1. ScAlInTe₄ (Imma): PET-MAD-S 1.6 (machine-learned potential) G_Hill 18.68 GPa, Young's modulus E in the Hill approximation 49.42 GPa, maximum phonon frequency at Γ (simulation cell) 276.5 cm^-1, ΔE_mix vs. Imma ScIn₂Te₄ and Imma ScAl₂Te₄ 3.082 meV atom⁻¹, Poisson's ratio (Voigt–Reuss–Hill average) 0.323, polycrystalline longitudinal elastic wave velocity vl 3.682 km/s
2. CoAu3Al6 (P3m1), neutral Co-on-Au antisite (next to 7 Al), 40-atom cell: DFT-HSE06 electronic density of states near the Fermi level (within about 0.4 eV) 0.174 states/eV per atom
3. WTe₂ (tungsten(IV) telluride) (P-6m2), sheet, number of layers: 3: DFT-HSE06 conduction band minimum below the vacuum level 3.6 eV
4. Ti₄WGe₃ (I4/mcm): DFT-PBEsol lowest zone-center optical phonon frequency (negative if imaginary) 105.0 cm^-1
5. HfTa₂N (P4/nmm), Sn_Hf, site fraction 1/8: DFT-PBEsol electronic density of states near the Fermi level (within about 0.4 eV) 0.686 states/eV per atom
6. Cs₂SiH₆ (Fm-3m), (110) face, thickness t = 5.9 Å: HISS+SOC E_vac − E_VBM 5.2 eV
7. Sc₃GeN (P4/mbm), (100) face, thickness t = 9.1 Å: DFT-PBEsol theoretical E_gap 0.0 eV
8. Ag₆Al, (101) film, approx. thickness: 9 Å, orientation: {771} (parent cubic basis), substitution: Zn for outermost Ag: DFT-r2SCAN electronic density of states near the Fermi level (within about 0.2 eV) 0.303 states/eV per atom
9. TiRu₃O₈ (P2/m), V_Ru (q = 0) (site 1 of 2), 48-atom cell, μi = μi(pure element): DFT-r2SCAN formation energy 3.6 eV
10. ordered PbS₀.₅Se₀.₅ (Pmn2₁), (100) face, thickness t = 6.4 Å: DFT-r2SCAN average nearest-neighbor distance 2.699 Å, slab thickness d between the centres of the outermost atoms 4.217 Å, minimum atomic pair distance r_min 2.506 Å
11. Ta₅Fe (P4/mmm): mBEEF net magnetic moment μ 0.1 Bohr magnetons per atom
12. LaIrSiN (P4/nmm), Bi on the Ir site, site fraction 1/8: r²SCAN+rVV10 substitution energy E_sub 5.4 eV
13. Ti₃PdNi₂ (P4/mmm): EAM (force field) (remark: doubtful: it relaxed to a cell whose proportions differ from the given one's by over 8%) lowest zone-center optical phonon frequency (negative if imaginary) 104.2 cm^-1
14. cubic potassium metatantalate, Cl_O, site fraction 1/24: vdW-DF2 (remark: doubtful: it includes the strain energy of another functional's geometry) substitution energy E_sub 4.0 eV
15. BiSb₂Te₄ (R-3m): HSE06+D3(BJ) (remark: doubtful: it includes the strain energy of another functional's geometry) formation energy from the elements -0.1 eV per atom
16. Sc3ZnN (R-3c), (10-10) surface, 7.1 Å film: r²SCAN+D3(BJ) (remark: doubtful: it includes the strain energy of another functional's geometry) surface energy per unit area 2.1 J/m2
17. trigonal silver fulminate (AgNCO), Cu_Ag, site fraction 1/6: DFT-r2SCAN substitution energy E_sub -0.2 eV
18. Hf₃S₃Se₂Te (P3m1), V_Hf (q = 0) (next to 3 S), calculated in a cell of 36 atoms: r²SCAN+D3(BJ) electronic density of states near the Fermi level (within about 0.4 eV) 0.112 states/eV per atom
19. Ge₆C (C2/m), Sb_Ge (site 5 of 6), site fraction 1/24: r²SCAN+SOC (remark: doubtful: it includes the strain energy of another functional's geometry) substitution energy E_sub 0.9 eV
20. ordered WS₀.₅Te₁.₅ (Pmn2₁), P_S, site fraction 1/4: r²SCAN+rVV10 substitution energy E_sub 1.5 eV
21. IrRhAl₄, (010) film, roughly 7 angstroms thick, using the ordered phase's crystallographic axes, outermost aluminum atoms replaced by cobalt: DFT-r2SCAN (remark: doubtful) spin polarization around the Fermi energy -21.99 %
22. Ca₆Sn₂O (P-3m1), (0001) face, thickness t = 11.3 Å: DFT-r2SCAN surface energy per unit area 0.8 J/m2
23. KNaS (Pnma), Br_S, site fraction 1/8: DFT (LDA) (remark: doubtful: it includes the strain energy of another functional's geometry) substitution energy E_sub 0.9 eV
24. Bi₂O₂Se (bismuth oxyselenide) (I4/mmm), Gd_Bi, site fraction 1/10: PBEsol+SOC total spin moment per cell 6.953 μ_B, maximum local spin moment 6.733 μ_B, maximum absolute m_orb over all atomic sites 0.025 μ_B